Calculated properties

When the reaction La(CH3COO)2* + CH3COOH(g) → La(CH3COO)3* + H* (on O) at a top La atom (originally bonded to 6 O) on clean h-La₂O₃(0001) (surface unit cell of 1.20 nm²) is calculated with HSE06-D3(BJ)//r2SCAN+rVV10 (remark: not checked against measurements; a state may be metastable), the reaction energy of the ligand's uptake is -2.31 eV. We ran ωB97X-D3(BJ) on the gas-phase abstraction NbH3Cp2 + Cl → NbH2Cp2 + HCl and found that its reaction entropy at 298 K and 1 bar is 30.8 J/(mol K) and its zero-point contribution to the reaction enthalpy is -8.1 kJ/mol. When the aqueous equilibrium [Hf(OH)2(H2O)6]²⁺ + C6H6O2 ⇌ [Hf(C6H4O2)(H2O)6]²⁺ + 2 H2O (ligand, in any protonation state: catecholate) is calculated with ωB97M-V/SMD//B3LYP-D4 with no outer waters (remark: not checked against measurements, and ωB97M-V/SMD's mean absolute error on binding constants is 9.3 log units), the log10 of the equilibrium constant at 25 °C is 4.8 and the standard Gibbs energy of reaction at 25 °C is -27.6 kJ/mol. We ran r²SCAN on amorphous W₂N with one added Mg atom (relaxation started from the biggest holes in the network, averaged over sites) (remark: not checked against measurements; a learned potential made the glass; the glass settled further at some sites; an estimate, as the glass settled further at some sites) and found that its solution energy (against bulk Mg) is -0.28 eV. When V_N near the SiO₂/GaN(1-100) interface (0.5 Å into the GaN from interface 1, at a site bonded to 3 Ga + 1 Si, Fermi level at the VBM of GaN, against N2 molecules) is calculated with HSE (remark: one site in one model; includes a wider rearrangement of the stack; not checked against measurements), the formation energy (charge +2) is -0.42 eV and the formation energy (charge +1) is 0.92 eV. We ran RPBE ΔSCF on r2SCAN+rVV10 geometries on an O atom (bonded to C; one of 2 alike) of intact adsorbed CoCp(CO)2 on Ir(111) surface with a 1/4 ML (2×2) oxygen overlayer in fcc hollow sites (adsorption density 0.98 nm⁻²) (remark: its lab check passed, but had no case like this; at best metastable, as a reacted form is lower; a bond of the surface opens) and found that its core-level O 1s binding energy (from the Fermi level, calibrated to one measured line) is 531.12 eV. We ran PBE0-D3(BJ)/SMD//B3LYP-D4 on the wet-etch reaction in which aqueous HF₂⁻ breaks the Ge-Ge bond of germanium modeled as a Ge(OH)₂F-GeH₃ cluster (extra explicit waters: 3, etchant: 1 M, mechanism: associative) (remark: this method missed its lab check; in ωB97M-V/SMD it lies below a neighboring minimum, so is no barrier from that side) and found that its Gibbs energy of the fourth transition state relative to the separated reactants (H transfer, 25 °C) is 120.3 kJ/mol. When non-polar orthorhombic (Pbcn) HfO2 with La on 12.5% of the cation sites and compensating vacancies on 3.12% of the O sites, with the dopants filling adjacent cation planes in turn, normal to the polar phase's c axis (Hf₂₈La₄O₆₂ supercell, cell shape and volume relaxed to zero stress) is calculated with r²SCAN (remark: not checked against measurements), the shortest edge of the pseudocubic cell is 5.004 Å, the middle edge of the pseudocubic cell is 5.255 Å and the longest edge of the pseudocubic cell is 5.690 Å. We ran HSE on the Ga_Zr–Cl_O pair in monoclinic zirconium dioxide (charge +1, spin 1/2, on the O site with 3 Zr at a mean 2.09 Å, about C1 symmetry, nucleus: Zr with 7 O at 2.05 to 2.30 Å, 2.05 Å from the atom with the most spin) (remark: this charge is never the stable one; the isotropic part is numerically unsure by about 3 MHz; the isotropic part lacks core polarization) and found that its isotropic ⁹¹Zr hyperfine coupling a is 12.9 MHz. When Sc migration by the vacancy mechanism in OsAl (space group Pm-3m) (on Al's site, paired with a vacancy of Al) is calculated with r²SCAN (remark: not checked against measurements; in the lowest pair an atom of Os has filled the Al vacancy and left its own site empty), the solute-vacancy binding energy (positive if they attract) is 0.22 eV. We ran optB88-vdW//rev-vdW-DF2 on Sc(cyclo[CCHCHCHCH])(Me-amd)Cp adsorbed on Sc/Si-terminated ScSi(010) (axes c < a < b) (Me-amd: N,N'-dimethylacetamidinate) (remark: the same calculation in rev-vdW-DF2 missed its lab check; an adsorbate's ring lies on the surface, and has nearly left its metal) and found that its formation energy (against Sc(s), CH4(g), NH3(g) and H2(g)) is 9.47 eV. When the reaction Al-O + H2 → Al-H + H-O of one molecule with one Al-O bond in amorphous HfAl2O5 (at one 1.79 Å bond picked as typical, with the attacked Al bonded to 4 O, and the leaving O to 2 Al and 2 Hf at angles of 107°, 109° and 110° to the bond) is calculated with transition-state theory on r2SCAN+rVV10 (remark: not checked against measurements; a learned potential made the glass; other bonds change too; the search is unsure in glasses with a metal; the attacked bond doesn't fully break; no tunnelling or back reaction), the log10 of the rate constant in s⁻¹ (once the molecule is beside the bond, 400 °C) is 5.4, the log10 of the rate per bond in s⁻¹ (in equilibrium with the gas at 1 bar, 400 °C) is -14.7, the log10 of the rate constant in s⁻¹ (once the molecule is beside the bond, 900 °C) is 8.6 and the log10 of the rate per bond in s⁻¹ (in equilibrium with the gas at 1 bar, 900 °C) is -5.8. We ran PBE0-D3(BJ) on r2SCAN+rVV10 geometries on the reaction Ge-S + HBr → Ge-Br + H-S of one molecule with one Ge-S bond in vitreous GeS₂ (single reaction site picked for a low TS: breaking bond 2.21 Å, first shell of attacked Ge 4 S, first shell of leaving S 2 Ge, angle at leaving atom 99°) (remark: the same calculation in r2SCAN+rVV10 missed its lab check on reaction energies; a learned potential made the glass; the attacked bond doesn't fully break) and found that its reaction energy (from the free gas and the empty glass, negative if favourable) is -0.18 eV. We ran r²SCAN on a near-interface Ge DB (three Ge back bonds) with extra Cl in SiO₂/Ge(001) (at a depth of 1.0 Å in the Ge from interface 2) (remark: one site in one model; the site was built around H, so may be tight; a lower structure may be missing; not checked against measurements) and found that its passivation reaction energy (negative if exothermic) exchanging atoms with Cl2 molecules (Fermi level at mid-gap of Ge) is -1.53 eV and its passivation reaction energy (negative if exothermic) from HCl, releasing 1/2 H2 (Fermi level at mid-gap of Ge) is -0.56 eV. We ran harmonic transition-state theory on optB88-vdW//rev-vdW-DF2 on the dissociation of adsorbed SiH₄ into adsorbed SiH₃ and H on Ni/Si-terminated NiSi(111) with 6.9 preadsorbed Cl atoms per nm² (1.16 nm² surface supercell) (remark: the same calculation in rev-vdW-DF2 missed its lab check on clean surfaces' barriers; any barrier to entering the layer is left out) and found that its log10 of the reaction probability per collision from the gas (300 °C, if the layer doesn't block it) is -4.6. We ran r2SCAN+rVV10 on the reaction Si-H* + Ti(NMe2)4 → Si-Ti(NMe2)3* + HNMe2 (ligand exchange on a hydrogen-ended surface) on Si(111), with one H on each top Si atom (1.15 nm² cell) and found that its change in the cell's outward dipole (after the step, with any gaseous product gone, from the surface before the step) is 0.72 e Å.